| formula | symmetry | system | method | remark | result |
|---|---|---|---|---|---|
| monoclinic ordered Hf$_{0.5}$Ti$_{0.5}$O$_2$ | No. 4 | - | DFT (PBEsol) | - | average volume per atom 10.1 Å³ per atom |
| SnGeO4 | Cmmm | (100) surface, 6.5 Å film | DFT (PBEsol) | - | electron affinity (EA) 6.98 eV |
| tetragonal NbRu$_2$Ti(110) | No. 123 | 6.5 Å thick film | DFT (PBE) | doubtful | DOS within ~0.2 eV of E$_F$ 0.771 states/eV per atom |
| monoclinic ordered Ta$_{0.75}$Nb$_{0.25}$As$_{0.75}$P$_{0.25}$ | No. 5 | - | DFT (PBE) | - | average volume per atom 17.2 Å³ per atom |
| 2H-SiC | P63mc | In substituting for Si, under -0.75% of biaxial strain in the (0001) plane, 1 in 18 | RPBE | doubtful: it includes the strain energy of another functional's geometry | substitution energy 4.76 eV |
| cubic Cl$_6$Cs$_2$GePb | No. 225 | - | DFT (PBEsol) | doubtful: the cell and its end members may not have kept one structure | mixing energy relative to CsGeCl$_3$ and CsPbCl$_3$ in the R3m structure 3.687 meV/atom |
| orthorhombic SSiZr | No. 67 | +1.6% biaxial strain in the (110) plane | DFT (PBEsol) | - | unit cell dimension a 4.942 angstrom; b 5.050 angstrom; unit cell dimension c 8.170 angstrom |
| monoclinic ordered In$_{0.5}$GaAl$_{0.5}$O$_3$ | No. 8 | neutral $\mathrm{In_{Ga}}$ defect (4-fold site), 30 atoms/cell | HSE06@PBE | - | calculated width of the largest electronic gap close to E$_F$ 3.661 eV; calculated E$_{LUMO}$ − E$_{HOMO}$ 3.661 eV |
| monoclinic HfS$_2$Se$_2$Sn | No. 8 | - | vdW-DF-cx | doubtful | CBM effective mass 0.44 m_e |
| hexagonal Hf$_5$N$_6$Zr | No. 189 | - | DFT (PBE) | - | elastic constant C$_{33}$ 534.3 GPa; elastic constant C$_{44}$ 119.1 GPa; Poisson's ratio (Voigt–Reuss–Hill average) 0.244; polycrystalline longitudinal elastic wave velocity v$_l$ 6.121 km s⁻¹; S-wave velocity of the polycrystalline material 3.560 km s⁻¹; Debye temperature derived from elastic moduli 515.9 K |
| cubic K$_4$SnTe$_4$ | No. 215 | $\mathrm{As_{Te}}$ defect, dopant: As, 25% | PBEsol+D3 | - | total magnetic moment per cell 1 μB; largest atomic spin magnetic moment 0.271 μB |
| trigonal Cd$_2$Sb$_2$Te$_5$ | No. 164 | neutral $\mathrm{V_{Sb}}$ defect, 36 atoms/cell | PBE+D3(BJ) | - | average outward displacement of the defect's nearest neighbors -0.087 angstrom; largest displacement magnitude among host-lattice atoms 0.327 angstrom |
| hexagonal AlBBiPd$_6$ | No. 174 | neutral $\mathrm{B_{i}}$ defect, relative to the pure elements, supercell of 27 atoms | DFT (PBEsol) | - | E$_{form}$ 0.45 eV |
| monoclinic AlCu$_3$In$_2$O$_6$ | No. 12 | - | DFT (PBE) | - | minimum atomic pair distance r$_{min}$ 1.860 angstrom |
| monoclinic BiInSb$_2$Te$_6$ | No. 8 | atomically thin sheet, 1-layer | PBE+D3(BJ) | - | formation energy per atom -0.09 eV atom⁻¹ |
| orthorhombic MgO$_4$Sn$_2$ | No. 74 | neutral $\mathrm{Sn_{Mg}}$ defect, relative to the pure elements, supercell of 28 atoms | PBE+D3(BJ) | - | E$_{form}$ 3.45 eV |
| orthorhombic ordered Ga$_{0.5}$Al$_{0.5}$N | No. 31 | - | PET-OMat-S (machine-learned potential) | - | formation energy per atom -0.99 eV atom⁻¹ |
| monoclinic ordered BiSbS$_{1.5}$Te$_{1.5}$ | No. 8 | - | DFT (PBEsol) | - | formation energy per atom -0.21 eV atom⁻¹ |
| monoclinic ordered In$_{0.4}$Ga$_{0.4}$Al$_{0.2}$P$_{0.4}$As$_{0.6}$ | No. 8 | - | PBE0 | - | calculated bandgap energy 2.09 eV |
| baddeleyite-type HfO$_2$ | - | neutral $\mathrm{V_{O}}$ defect (4-fold site), 24 atoms/cell | DFT (PBEsol) | - | average outward displacement of the defect's nearest neighbors -0.003 angstrom; largest displacement magnitude among host-lattice atoms 0.047 angstrom |
| GaSe | - | $\mathrm{Ge_{Ga}}$ defect in a sheet, 1/18 substitution | DFT (PBE) | - | unit cell dimension a 3.842 angstrom; thickness d from the bottommost to the topmost atom 4.868 angstrom; ⟨d⟩ from the doped site to its 4 NNs 2.569 angstrom; relative variation of the area per atom 0.983 % |
| HfZr2Si3N8 | P1 | - | PET-OMAD-S (machine-learned potential) | - | S-wave velocity of the polycrystalline material 3.649 km s⁻¹; Debye temperature derived from elastic moduli 535.6 K |
| trigonal C$_4$Si$_3$Ti | No. 156 | neutral $\mathrm{Ti_{i}}$ defect, 32 atoms/cell | DFT (PBEsol) | doubtful | total magnetic moment per cell 0.177 μB; largest atomic spin magnetic moment 0.036 μB |
| BeZnSe2 | P3m1 | - | PET-OMat-S (machine-learned potential) | - | formation energy per atom -0.71 eV atom⁻¹ |